{"formula": "gaseous Mo(Me-amd)", "case": "name: (N,N'-dimethylacetamidinato)molybdenum", "xc": "ωB97M-V//ωB97X-D3(BJ)", "ΔE for cation relaxation from the neutral equilibrium structure [eV]": -0.49}
{"formula": "wurtzite AlN", "sg": "P63mc", "case": "B on Al's site next to a vacancy of N, in its lowest form at each charge", "xc": "DD-r2SCAN", "remark": "not checked against measurements", "relaxation volume at charge +1, Fermi level at the top of the valence band [Å³]": -8.3, "charge-state +1 relaxation volume, Fermi level pinned to the conduction band edge [Å³]": -1.3, "strain derivative of the defect formation energy, dE_f/dε, for biaxial tension in the (001) plane, q = +1, E_F at the VBM [meV/%]": 221, "strain derivative of the defect formation energy for uniaxial stress along [100] (tensile strain positive), charge state +1, E_F at the VBM, minimum over defect orientations [meV/%]": 36, "max. dE_f/dε over orientations (uniaxial stress ∥ [100], tensile ε > 0, q = +1, E_F = E_VBM) [meV/%]": 164}
{"formula": "atomic C adsorbed on Mo/Si-terminated tetragonal MoSi2(110)", "xc": "r2SCAN+rVV10//rev-vdW-DF2", "remark": "the same calculation in rev-vdW-DF2 missed its lab check", "formation energy referenced to gas-phase CH4 and H2 [eV]": 1.46}
{"formula": "gaseous Mg(SMe)2", "case": "name: bis(methanethiolato)magnesium", "xc": "binary-encounter-Bethe (BEB) theory on Hartree-Fock orbitals with an ωB97M-V threshold", "remark": "not checked against measurements", "electron-impact ionisation rate coefficient for Maxwellian electrons at kT = 2 eV [m³/s]": 1e-15, "electron-impact ionisation rate coefficient for Maxwellian electrons at kT = 3 eV [m³/s]": 6.5e-15, "electron-impact ionisation rate coefficient for Maxwellian electrons at kT = 5 eV [m³/s]": 3.4e-14, "electron-impact ionisation rate coefficient for Maxwellian electrons at kT = 10 eV [m³/s]": 1.4e-13}